Computed values

tetragonal Al$_{4}$La$_{2}$Pt$_{3}$Sn (P-4m2) by r²SCAN => real part ε$_{1}$ of the complex permittivity for 633 nm light -3.0, dielectric loss factor ε″ at 633 nm wavelength 16
tetragonal As$_{2}$MgNi$_{7}$ (I4/mmm) by r²SCAN => real part ε$_{1}$ of the complex permittivity for 633 nm light -7.6, dielectric loss factor ε″ at 633 nm wavelength 20
V4Mo3Sn (P4/mmm) by r²SCAN => real part ε$_{1}$ of the complex permittivity for 633 nm light 3.3, dielectric loss factor ε″ at 633 nm wavelength 29
orthorhombic B$_{4}$IrRh$_{4}$Y$_{2}$ (Fmmm) by r²SCAN => real part ε$_{1}$ of the complex permittivity for 633 nm light 2.4, dielectric loss factor ε″ at 633 nm wavelength 21
LaFe6Si6 (P6/mmm) by r²SCAN => real part ε$_{1}$ of the complex permittivity for 633 nm light 8.2, dielectric loss factor ε″ at 633 nm wavelength 19
orthorhombic Ca$_{4}$In$_{3}$Si (Pmm2) by r²SCAN => real part ε$_{1}$ of the complex permittivity for 633 nm light 0.50, dielectric loss factor ε″ at 633 nm wavelength 19
monoclinic Mo$_{4}$Nb$_{4}$V$_{3}$ (C2/m) by r²SCAN => real part ε$_{1}$ of the complex permittivity for 633 nm light -3.5, dielectric loss factor ε″ at 633 nm wavelength 29
orthorhombic Ag$_{3}$BaSr (Cmcm) by r²SCAN => real part ε$_{1}$ of the complex permittivity for 633 nm light -7.2, dielectric loss factor ε″ at 633 nm wavelength 10